Calculated properties

| formula | space group | case | method | remark | result | observed |
|---|---|---|---|---|---|---|
| PbGe4C | I-4m2 | at 3 GPa | HISS | - | near-Fermi-level density of states (DOS, window half-width ≈ 0.2 eV) 0.119 states/eV per atom | - |
| BeCu2PbTe4 | I-4 | - | HSE06 | - | calculated bandgap energy 0.0 eV | - |
| orthorhombic niobium digermanide | Fddd | - | PBEsol | - | bulk resistivity at room temperature 40 μΩ·cm | NbGe2 (P6222): resistivity 118 μΩ cm (polycrystal, hot-pressed) |
| orthorhombic Zn3Si | Cmmm | - | WC | - | near-Fermi-level density of states (DOS, window half-width ≈ 0.2 eV) 0.278 states/eV per atom; Fermi-surface average of vF 13.23 10⁵ m/s | - |
| hexagonal xenon | P63/mmc | at a pressure of 1.5 GPa | vdW-DF3-opt1 | without LO-TO splitting | top zone-centre optical mode 76 1/cm | - |
| monoclinic ordered In2Se2.5S0.5 | Cm | uniaxially strained by -1.2% along [010] | r2SCAN+D3(BJ) | - | maximum first-shell bond length around selenium 2.803 angstrom; average Poisson strain 0.334 % | - |
| rhombohedral Rb3YI6 | R-3 | - | HSE03 | - | calculated minimum direct energy gap 4.408 eV; G_VRH 3.33 GPa; Hill Young's modulus EH 8.89 GPa; elastic tensor component C11 14.99 GPa; elastic tensor component C12 8.06 GPa; elastic tensor component C13 6.22 GPa | - |
| monoclinic SnFe2I6 | C2/m | - | rVV10 | doubtful: the run may have ended in a false, metastable or unconverged electronic or spin state | lowest zone-centre optic mode frequency (negative when imaginary) -196.3 1/cm | - |
| MgZrCu | P4/nmm | on the lattice of MgZrAg | PBEsol | - | ρλ along the c-axis 18.00 10⁻¹⁶ Ω m² | - |
| cubic MgTiZn2 | Fm-3m | - | PBEsol | - | enthalpy of formation -0.1 eV per atom | - |
| hexagonal CaIrB | P-6m2 | - | N12 | - | elastic tensor component C13 58.84 GPa; elastic tensor component C33 142.3 GPa; elastic tensor component C44 36.11 GPa; unscreened plasma energy averaged over polarisation directions 5.064 eV; in-plane Drude plasma frequency 5.882 eV; ⟨ρλ⟩ (orientational average) 14.39 10⁻¹⁶ Ω m² | - |
| rhombohedral LiAl2BiO6 | R3 | - | r2SCAN | doubtful | hole effective mass (harmonic mean over directions) 1.871 m0 | - |
| tetragonal ZrTiSi | I4/mmm | - | PBEsol | - | bulk modulus K 141 GPa | - |
| hexagonal BaCdOSe | P63mc | - | PBEsol | - | hole effective mass (harmonic mean over directions) 0.405 m0; G_VRH 20.65 GPa; Hill Young's modulus EH 54.59 GPa; elastic tensor component C11 88.90 GPa; elastic tensor component C12 48.62 GPa | - |
| tetragonal FeNi3Al4 | P4/mmm | (100) in-plane biaxial strain of -2.4% | PET-OMAD-S (machine-learned potential) | - | total energy per atom referenced to zero strain 6.452 meV/atom; average in-plane stress (σxx + σyy)/2 (tensile > 0) -3.782 GPa | - |
| rhombohedral ordered In0.6Al0.4P0.8Sb0.2 | R3m | with the lattice vectors of In3Al2As4Sb | r2SCAN | - | lowest zone-centre optic mode frequency (negative when imaginary) 35.47 1/cm | - |